DFT results

Task: estimate the hybrid DFT (HSE06) result for HfSnO4 (Pm, No. 6) (remark: doubtful: the cells may differ in a second way, such as a distortion that only some of them made, so their differences needn't come from the stated change).
Answer: me* 0.33 mₑ

Q: What does r2SCAN+D3(BJ) give for BaAsTe2F (C2/m, No. 12) (remark: doubtful: the gap is so narrow that the bands may be inverted)?
A: The me* is 0.08 mₑ.

Q: What does DFT (r2SCAN) give for strontium lanthanum gallate (I4mm, No. 107) (fixed SrLaAlO4 cell)?
A: The me* is 0.64 mₑ.

Task: estimate the OFR2 result for Mg2Cu4SiGeS6Se2 (Cm) (at 20 GPa).
Answer: me* 0.42 mₑ

Task: estimate the DFT (LDA) result for Mg2GeO4 (C2/m) (on the lattice of Mg2SnO4) (remark: doubtful: a control may not isolate what it is meant to, or may not be quite as described).
Answer: me* 0.32 mₑ

Q: What does hybrid DFT (HSE06) give for rhombohedral BFO (shear strain of +5.4% between the [0001] and [11-20] directions) (remark: doubtful: two programs disagree under PBEsol)?
A: The me* is 2.06 mₑ.

Q: What does DFT (r2SCAN) give for hexagonal Ge2Bi2Te5 (biaxially strained by -0.8% in the (0001) plane)?
A: The me* is 0.11 mₑ.

Q: What does BLYP give for Ba4MgO5 (I4/m, No. 87) (remark: doubtful)?
A: The me* is 0.70 mₑ.

Q: What does DFT-PBEsol give for Na2YSbO4 (P2/m, No. 10)?
A: The me* is 0.43 mₑ.

Task: estimate the DFT-PBEsol result for Cu4In2Al2S6TeSe (P1) (at 1 GPa).
Answer: me* 0.13 mₑ

Task: estimate the WC result for MgGa2SiN4 (I-42m, No. 121).
Answer: me* 0.27 mₑ

Task: estimate the r2SCAN+SOC result for C12H16Cl4N2O6Pt (P-1, No. 2) (at 4 GPa).
Answer: me* 1.55 mₑ

Task: estimate the optB88-vdW result for RbHgNO3Cl2 (P63/mmc, No. 194) (fixed CsHgNO3Cl2 cell).
Answer: me* 0.98 mₑ

Q: What does WC give for CsBr (Pm-3m) (on the lattice of TlBr)?
A: The me* is 0.48 mₑ.

Q: What does r2SCAN+D3(BJ) give for fluorine (Pbca, No. 61) (remark: doubtful: it relaxed to a cell whose proportions differ from the given one's by over 8%)?
A: The me* is 2.42 mₑ.

Task: estimate the DFT-PBEsol result for NaSrHfNbO6 (F-43m).
Answer: me* 0.48 mₑ

Task: estimate the DFT (r2SCAN) result for InAlO3 (R3c) (-1.5% biaxial strain in the (0001) plane, other dimensions held).
Answer: me* 0.33 mₑ

Q: What does rVV10 give for C6H11NO2 (Pna21) (at 4 GPa)?
A: The me* is 1.96 mₑ.

Task: estimate the DFT-PBEsol result for AgGaSe2O8 (C2/m, No. 12) (uniaxial strain ∥ [001]: +1.2%).
Answer: me* 0.41 mₑ

Q: What does SCAN give for KIrS2 (R-3m)?
A: The me* is 0.41 mₑ.

Q: What does HSE06+D3 give for C8H2F4O4 (C2/m, No. 12) (at 4.5 GPa) (remark: doubtful)?
A: The me* is 2.80 mₑ.

Q: What does LMBJ give for ScBiO4 (Cmmm, No. 65)?
A: The me* is 0.37 mₑ.

Task: estimate the DFT-PBEsol result for La2STeH2 (P-3m1, No. 164) (uniaxial strain ∥ [1-100]: +2%).
Answer: me* 0.31 mₑ

Q: What does r2SCAN+D3(BJ) give for C9H8ClNO3 (P-1, No. 2) (at 1.5 GPa) (remark: doubtful: the cell isn't fully relaxed)?
A: The me* is 2.62 mₑ.